Computed values

We ran GGA-PBEsol on cubic potassium tin triiodide (under an applied pressure of 6 GPa) (remark: doubtful: the k-mesh, or the interpolation on it, may be too coarse; without LO-TO splitting) and found that its highest-frequency Γ mode without LO–TO splitting is 153 cm-1.
When Sr2InTaO6 in P4/mmm is calculated with SevenNet-0+D3(BJ) (machine-learned potential) (remark: without LO-TO splitting), the highest-frequency Γ mode without LO–TO splitting is 798 cm-1.
We ran GGA-PBE on PtAl3 in P4/mmm, tetragonal (remark: without LO-TO splitting) and found that its highest-frequency Γ mode without LO–TO splitting is 296 cm-1.
We ran PET-OMat-S (machine-learned potential) on MoAg in P4/mmm, tetragonal (remark: without LO-TO splitting) and found that its highest-frequency Γ mode without LO–TO splitting is 198 cm-1.
When WMoO6 in P4cc, tetragonal is calculated with SevenNet-0 (machine-learned potential) (remark: without LO-TO splitting), the highest-frequency Γ mode without LO–TO splitting is 1031 cm-1.
We ran GGA-PBE on B2AsSb in P3m1, trigonal (-2.4% (0001) biaxial strain) (remark: without LO-TO splitting) and found that its highest-frequency Γ mode without LO–TO splitting is 673 cm-1.
When NbP2O6 in Pbca, orthorhombic is calculated with SevenNet-l3i5 (machine-learned potential) (remark: without LO-TO splitting), the highest-frequency Γ mode without LO–TO splitting is 991 cm-1.
We ran PET-OMAD-S (machine-learned potential) on In7Sb5As2 in R3m, rhombohedral (remark: without LO-TO splitting) and found that its highest-frequency Γ mode without LO–TO splitting is 206 cm-1.